DFT results

compound  symmetry  case  functional  result
Te2W  -  two-dimensional crystal, bilayer, parallel stacking, Te over Te  LDA  theoretical bandgap 1.1 eV
CGePb4Sn2  P-4m2, No. 115  1/1 SL  PBEsol  volume 31 Å³/atom